Calculated properties

crystal & space group & method & remark & E_form [eV/atom] \\
\hline
Ta4GaGeC2 & P-6m2 & GGA-PBEsol & - & -0.57 \\
Zr3NbTa2Au4 & Amm2 & r²SCAN & - & -0.33 \\
V5Pd7 & C2/m & DFT-LDA & doubtful: it includes the strain energy of another functional's geometry & -0.24 \\
NbAuAl & P-6m2 & SevenNet-l3i5 (machine-learned potential) & - & -0.30 \\
TaTi5 & P6/mmm & GGA-PBEsol & - & 0.03 \\
CaRhPtGa2 & P4/nmm & r2SCAN+rVV10 & doubtful: it includes the strain energy of another functional's geometry & -0.88 \\
La2Cu4GeSbP2 & I2_12_12_1 & DFT-LDA & doubtful: it includes the strain energy of another functional's geometry & -0.65 \\
Sc2WBiO8 & Cmmm & r²SCAN & - & -2.63 \\
La4SnSe3 & I4/mmm & HSE & doubtful: it includes the strain energy of another functional's geometry & -1.91 \\
BeZnGe2As4 & I-42m & optPBE-vdW & doubtful: it includes the strain energy of another functional's geometry & -0.15 \\
Sc3Hf3MnTeSe & P-6 & rVV10 & - & -0.55 \\
PdTeI & P4_2/mmc & SevenNet-0 (machine-learned potential) & - & -0.41 \\
Hf2N2O & P2_1/m & r²SCAN & - & -2.37 \\
NaGeP & P6_3mc & BEEF-vdW & doubtful: it includes the strain energy of another functional's geometry & -0.30 \\
Pt5PdTe9S3 & Cm & rev-vdW-DF2 & - & -0.33 \\
Zr6RuIn2 & P-62m & BLYP & - & -0.27 \\